Calculated properties

crystal & system & functional & remark & result \\
\hline
bare RuAl(110) & surface Al atom (bonded to 6 Ru and 3 Al, and to In of the adsorbate; level with the adsorbate-free surface's top heavy atom; one of 2 alike) beside reacted InMe3 (split into CH3In (on Al and Ru) and 2 × CH3 (on Al and Ru)), coverage 1.00 per nm² & r2SCAN ΔSCF on r2SCAN+rVV10 geometries & its lab check passed, but had no case like this; its calibration, in a metal, may not carry over; other products may be lower & core-level Al 2p3/2 binding energy (from the Fermi level, calibrated to one measured line) 71.88 eV \\
bare NiAl(110) & surface Al atom (bonded to 6 Ni and 2 Al, and to 2 F of the adsorbate; 0.3 Å above the adsorbate-free surface's top heavy atom) beside reacted F2 (split into 2 × F (on Al)), coverage 1.08 per nm² & PBEsol ΔSCF on r2SCAN+rVV10 geometries & its lab check passed, but had no case like this; its calibration, in a metal, may not carry over; other products may be lower & core-level Al 2p3/2 binding energy (from the Fermi level, calibrated to one measured line) 73.56 eV \\
amorphous Al2O3 with 7.2 OH per nm² & surface Al atom (bonded to 4 O, and to O of the adsorbate; 1.2 Å below the adsorbate-free surface's top heavy atom) beside adsorbed atomic O, coverage 0.90 per nm² & r2SCAN ΔSCF on r2SCAN+rVV10 geometries & one small patch, and a learned potential made the glass; the surface is metastable, as it has a lower form; its calibration, in a metal, may not carry over; at best metastable, as a reacted form is lower; a bond of the surface opens & core-level Al 2p3/2 binding energy (from the vacuum level of the adsorbate-free surface, calibrated to one measured line) 79.09 eV \\
bare Al(111) & surface Al atom (bonded to 9 Al, and to Ga of the adsorbate; 0.1 Å above the adsorbate-free surface's top heavy atom; one of 2 alike) beside reacted GaMe3 (split into C2H6Ga (on Al) and CH3 (on Al)), coverage 0.91 per nm² & PBEsol ΔSCF on r2SCAN+rVV10 geometries & its lab check passed, but had no case like this; other products may be lower & core-level Al 2p3/2 binding energy (from the Fermi level, calibrated to one measured line) 72.56 eV; core-level Al 2p3/2 binding-energy shift (relative to the substrate's own line) -0.08 eV \\
bare AlN (101̄0) substrate & surface Al atom (bonded to 3 N, and to N of the adsorbate; 0.1 Å above the adsorbate-free surface's top heavy atom) beside the adsorbed product of the step SiMe3(NMe2) → SiMe3* + NMe2*, surface coverage 1.08 nm⁻² & PBEsol ΔSCF on r2SCAN+rVV10 geometries & its lab check passed, but had no case like this; its calibration, in a metal, may not carry over; the product may have lower forms & core-level Al 2p3/2 binding energy (from the vacuum level of the adsorbate-free surface, calibrated to one measured line) 77.79 eV \\
bare Rh(111) & Al atom (in CH3AlCl; bonded to C and Cl, and to 3 Rh of the surface) of reacted AlMe2Cl (split into CH3AlCl (on Rh) and CH3 (on Rh)), coverage 1.01 per nm² & RPBE ΔSCF on r2SCAN+rVV10 geometries & its lab check passed, but had no case like this; its calibration, in a metal, may not carry over; other products may be lower & core-level Al 2p3/2 binding energy (from the Fermi level, calibrated to one measured line) 72.65 eV \\
α-cristobalite SiO₂(101) surface with 4.9 single silanol groups per nm² & Al atom (bonded to Cl, and to O of the surface) of intact adsorbed AlCl, surface coverage 0.61 nm⁻² & HSE06 ΔSCF on r2SCAN+rVV10 geometries & its lab check passed, but had no case like this; its calibration, in a metal, may not carry over; at best metastable, as a reacted form is lower & core-level Al 2p3/2 binding energy (from the vacuum level of the adsorbate-free surface, calibrated to one measured line) 80.04 eV \\
bare Ir(111) & Al atom (bonded to 3 Cl, and to Ir of the surface) of intact adsorbed AlCl3, coverage 0.98 per nm² & PBEsol ΔSCF on r2SCAN+rVV10 geometries & its lab check passed, but had no case like this; its calibration, in a metal, may not carry over & core-level Al 2p3/2 binding energy (from the Fermi level, calibrated to one measured line) 73.40 eV \\